Calculated properties

| Crystal | Case | Theory | Remark | Quadrupole coupling C_Q of ¹⁷O [MHz] |
|---|---|---|---|---|
| amorphous InGaZnO4 | O atom (bonded to 1 In, 1 Ga and 1 Zn; 2.98 Å from the defect) at an O vacancy holding one H (charge -1; as H on metal; the missing O was bonded to 1 In, 2 Ga and 1 Zn; nearest metals Ga at 2.0 Å, Zn at 2.0 Å, Ga at 2.2 Å, In at 2.4 Å and Zn at 3.3 Å) | HSE06 on r2SCAN geometries | such values missed their lab check; a learned potential made the glass; it may ionize in a larger cell; metals trap two of the electrons, and in HSE06 such forms are almost never as stable as charge +1 | 4.68 |